DFT results

| Formula | System | Method | Remark | Result |
|---|---|---|---|---|
| α-cristobalite SiO2(101) with 4.9 Si-CH3 per nm² | etch step (*O)3Si(CH3) + HF(g) + H2O(g) → (*O)3SiF + CH4(g) + H2O(g) (HF replacing CH3, with H2O as the proton's relay), 1.63 nm² cell | r²SCAN+rVV10 | charges from the smooth valence density | Bader charge of the reacting Si atom at the transition state 3.19 e; Bader charge of the reacting C atom at the transition state -0.68 e; Bader charge of the reacting F atom at the transition state -0.86 e; Bader charge of the reacting O atom at the transition state -1.26 e |
| H-covered 4H-SiC(11-20) | reaction Al(CH3)3(g) + H* → Al(CH3)2* + CH4(g) (exchange with a surface group; the two bonds swap partners) at a surface Si atom, 1.07 nm² cell | r²SCAN+rVV10 | charges from the smooth valence density | Bader charge of the reacting Si atom at the transition state 1.95 e; Bader charge of the reacting H atom at the transition state -0.25 e; Bader charge of the reacting Al atom at the transition state 2.23 e; Bader charge of the reacting C atom at the transition state -0.54 e |
| bare β-Si3N4(0001) surface | reaction WF5* → WF4* + F* (further dissociation; following WF6 → WF5* + F*; the grafted W is bonded to three N of the surface), 1.50 nm² surface cell | r²SCAN+rVV10 | the starting surface has a lower form | Bader charge of the reacting Si atom at the transition state 3.06 e; Bader charge of the reacting N atom at the transition state -2.38 e; Bader charge of the reacting W atom at the transition state 2.95 e; Bader charge of the reacting F atom at the transition state -0.73 e |